First-principles data

ωB97M-V/SMD//B3LYP-D4 with no outer waters run on aqueous-phase [VO2F(OH)]−, tetrahedral configuration, multiplicity 1 finished: Wiberg bond order of the V–F bond = 0.60, smallest V–O(oxo) WBI = 1.71, max WBI(V–O_oxo) = 1.72, WBO(V–OH) = 0.80
RPBE run on LiNbO3 [R3c, No. 161], LiNbO3-type crystal, [-1100] shear loading on (0001), cell otherwise free to relax (remark: not checked against measurements; the structure may change to another form before the highest stress) finished: engineering shear strain γm corresponding to the stress maximum = 21 %
B2GP-PLYP-D3(BJ)//ωB97X-D3(BJ) run on gas-phase dissociation SbCl2(OEt) → SbCl2 + OEt (remark: not checked against measurements; a structure keeps a stray imaginary mode) finished: BDE at 0 K = 3.17 eV
ωB97X-D3(BJ) run on gaseous CoI(CO)3⁺, doublet, cation of: tricarbonyliodocobalt (remark: a ground state's spin is unsure) finished: ZPVE = 0.702 eV, lowest harmonic vibrational frequency = 47 cm^-1, highest normal-mode frequency (harmonic) = 2324 cm^-1
rev-vdW-DF2 run on MoOI4 adsorbate on Mo(321) (remark: some starts fell apart, so it may be short-lived) finished: d_min(Mo_ads-Mo_surf) = 2.75 Å, minimum adsorbate–surface I–Mo distance = 2.77 Å, minimum adsorbate–surface O–Mo distance = 2.03 Å, longest Mo-I bond length in the adsorbate = 3.07 Å, intra-adsorbate Mo–O bond length = 2.14 Å
TASK on r2SCAN geometries run on SnO2 (P42/mnm) doped on the Sn site at an atomic ratio W/(W+Sn) of 6.25% (1.7×10²¹ cm⁻³), neutral dopants arranged periodically, fixed undoped r2SCAN cell, without spin-orbit interaction (remark: not checked against measurements; dopant states pin the Fermi level, so the carrier count is an estimate) finished: computed ⟨E⟩ − Ev of the majority-spin impurity band in the bandgap = 2.28 eV, computed lower edge of the majority-spin in-gap impurity band relative to the VBM = 2.18 eV, computed highest energy of the dopant-induced gap band in the majority spin channel with respect to the VBM = 2.35 eV, filling fraction of the dopant-induced majority-spin band in the gap = 100 %, W site-projected character of the majority-spin impurity band (IB) within the bandgap = 74 %, fraction of the majority-spin in-gap impurity band localized on the nearest neighbors of W = 8 %
r2SCAN ΔSCF on r2SCAN+rVV10 geometries run on bare Ir(111), surface Ir atom (bonded to 9 Ir, and to Ta of the adsorbate; level with the adsorbate-free surface's top heavy atom) beside intact adsorbed TaCl5, coverage 0.98 per nm² (remark: its lab check passed, but had no case like this) finished: iridium 4f7/2 electron binding energy below the Fermi level after calibration against a single experimental peak = 60.47 eV, Ir 4f7/2 BE shift from the substrate signal = -0.34 eV, Ir 4f7/2 XPS shift due to initial-state effects, measured from the substrate's own peak = -0.53 eV, screening component of the substrate-referenced iridium 4f7/2 binding-energy shift = 0.19 eV
B2GP-PLYP-D3(BJ)//ωB97X-D3(BJ) run on electron-impact ion-pair formation of As⁺ and O⁻ from gas-phase AsO (remark: not checked against measurements; an atom's spin-orbit lowering may be too small) finished: thermochemical threshold at 0 K = 13.22 eV